Calculations on the CsCl-type RuAl Σ3 (111)[1-10] symmetric tilt boundary with Ta replacing Ru (1.62 solute atoms per nm²) with LAK + Landauer transport (remark: the same calculation in r2SCAN missed its lab check on pure metals' clean boundaries; may not be converged) yield an added area-specific resistance vs. the undoped boundary of 0.17 fΩ m², a specific resistance (resistance × area) of 1.70 fΩ m², an average reflection probability R of 70.2 % and a Landauer conductance per unit area of 0.4125 ×10¹⁵ S/m².
With PBEsol + Landauer transport, we obtain for zinc at the Σ5 [001](310) symmetrical tilt grain boundary in fcc rhodium (substituting for Rh, 4.38 solute atoms per nm²) (remark: the same calculation in r2SCAN missed its lab check on pure metals' clean boundaries; may not be converged) an added area-specific resistance vs. the undoped boundary of 0.145 fΩ m², a specific resistance (resistance × area) of 0.688 fΩ m², an average reflection probability R of 61.8 % and a Landauer conductance per unit area of 0.8979 ×10¹⁵ S/m².
With r²SCAN + Landauer transport, we obtain for Ti at the Σ3 (111)[1-10] symmetric tilt grain boundary in bcc W (substituting for W, 5.75 solute atoms per nm²) (remark: this method missed its lab check on pure metals' clean boundaries; the solute hardly binds there; the solute's site lies off the boundary plane; the functionals differ widely on the added resistance; may not be converged) an added area-specific resistance vs. the undoped boundary of 0.13 fΩ m², a specific resistance (resistance × area) of 1.60 fΩ m², an average reflection probability R of 57.5 % and a Landauer conductance per unit area of 0.3590 ×10¹⁵ S/m².
With PBEsol + spin-orbit coupling + Landauer transport, we obtain for tin at a Σ3 (112)[1-10] symmetrical tilt grain boundary in face-centered cubic iridium (substituting for Ir, 5.52 solute atoms per nm²) (remark: the same calculation in r2SCAN missed its lab check on pure metals' clean boundaries; may not be converged) an added area-specific resistance vs. the undoped boundary of 0.249 fΩ m², a specific resistance (resistance × area) of 0.850 fΩ m², an average reflection probability R of 61.8 % and a Landauer conductance per unit area of 0.7270 ×10¹⁵ S/m².
With r²SCAN + Landauer transport, we obtain for aluminum substituted for silicon at the (111) twin boundary in MnP-structured NiSi (2.63 solute atoms per nm²) (remark: this method missed its lab check on pure metals' clean boundaries; the solute hardly binds there; the solute's site lies off the boundary plane; may not be converged) an added area-specific resistance vs. the undoped boundary of 0.010 fΩ m², a specific resistance (resistance × area) of 1.56 fΩ m², an average reflection probability R of 48.8 % and a Landauer conductance per unit area of 0.3131 ×10¹⁵ S/m².
Calculations on the bcc Mo Σ13(431)[-111] symmetric tilt GB with Ag solute (substituting for Mo, 3.95 solute atoms per nm²) with r²SCAN + Landauer transport (remark: this method missed its lab check on pure metals' clean boundaries; may not be converged) yield an added area-specific resistance vs. the undoped boundary of 0.115 fΩ m², a specific resistance (resistance × area) of 0.926 fΩ m², an average reflection probability R of 52.3 % and a Landauer conductance per unit area of 0.5646 ×10¹⁵ S/m².
With PBEsol + Landauer transport, we obtain for Ag at the Σ9 (114)[1-10] symmetric tilt grain boundary in fcc Cu (substituting for Cu, 0.92 solute atoms per nm²) (remark: the same calculation in r2SCAN missed its lab check on pure metals' clean boundaries; a lower structure may exist; may not be converged) an added area-specific resistance vs. the undoped boundary of 0.003 fΩ m², a specific resistance (resistance × area) of 0.121 fΩ m², an average reflection probability R of 12.1 % and a Landauer conductance per unit area of 0.9985 ×10¹⁵ S/m².
Calculations on W substituting for Cu at the Σ5 (310)[001] symmetric tilt grain boundary in θ-CuAl2 (2.2 solute atoms per nm²) with r²SCAN + Landauer transport (remark: this method missed its lab check on pure metals' clean boundaries; may include another fault beside the boundary; the solute changed the boundary's structure; may not be converged) yield an added area-specific resistance vs. the undoped boundary of 0.704 fΩ m², a specific resistance (resistance × area) of 1.21 fΩ m², an average reflection probability R of 52.7 % and a Landauer conductance per unit area of 0.4368 ×10¹⁵ S/m².
Calculations on substitutional Mo on the Ni site of the Σ9(221)[1-10] symmetric tilt grain boundary in CsCl-type NiAl (4.06 solute atoms per nm²) with PBEsol + Landauer transport (remark: the same calculation in r2SCAN missed its lab check on pure metals' clean boundaries; a lower structure may exist; may not be converged) yield an added area-specific resistance vs. the undoped boundary of 0.27 fΩ m², a specific resistance (resistance × area) of 1.33 fΩ m², an average reflection probability R of 58.7 % and a Landauer conductance per unit area of 0.4397 ×10¹⁵ S/m².
With LAK + Landauer transport, we obtain for Cu at the Σ19 (331)[1-10] symmetric tilt grain boundary in fcc Al (interstitial, 5.75 solute atoms per nm²) (remark: the same calculation in r2SCAN missed its lab check on pure metals' clean boundaries; may not be converged) an added area-specific resistance vs. the undoped boundary of 0.089 fΩ m², a specific resistance (resistance × area) of 0.471 fΩ m², an average reflection probability R of 38.8 % and a Landauer conductance per unit area of 0.8230 ×10¹⁵ S/m².
Calculations on Cl solute at the (11-24)[1-100] STGB in hcp Ru (substituting for Ru, 1.55 solute atoms per nm²) with LAK + Landauer transport (remark: the same calculation in r2SCAN missed its lab check on pure metals' clean boundaries; may not be converged) yield an added area-specific resistance vs. the undoped boundary of 0.039 fΩ m², a specific resistance (resistance × area) of 0.788 fΩ m², an average reflection probability R of 58.2 % and a Landauer conductance per unit area of 0.7386 ×10¹⁵ S/m².
Calculations on Ru substituting for Co at the Σ9 (221)[1-10] symmetric tilt grain boundary in fluorite CoSi2 (2.36 solute atoms per nm²) with PBEsol + Landauer transport (remark: the same calculation in r2SCAN missed its lab check on pure metals' clean boundaries; may not be converged) yield an added area-specific resistance vs. the undoped boundary of -0.18 fΩ m², a specific resistance (resistance × area) of 1.71 fΩ m², an average reflection probability R of 58.4 % and a Landauer conductance per unit area of 0.3412 ×10¹⁵ S/m².